First-principles data

We ran PBEsol on Zn6AuNi5 (Pmmm) (uniaxial strain ε = +1% along [100]) and found that its longest distance from Zn to its first shell of neighbours is 2.866 Å and its mean transverse strain is -0.384 %.

We ran PBEsol on Ti3Mo3C2P4 (P-3m1) and found that its density of states within about 0.4 eV of the Fermi level is 0.426 states/eV per atom, its shear modulus (Hill average) is 125.7 GPa, its Young's modulus (Hill average) is 315.3 GPa, its elastic constant C11 is 346.7 GPa, its elastic constant C12 is 101.9 GPa and its elastic constant C13 is 153.9 GPa.

When BeZn3S4 (P3m1) (+2% biaxial strain in the (11-20) plane) is calculated with r²SCAN, the mean electron mass is 0.23 m_e.

We ran r²SCAN on Hf (Im-3m) (remark: doubtful: it includes the strain energy of another functional's geometry) and found that its energy relative to the hcp structure is 179.4 meV/atom.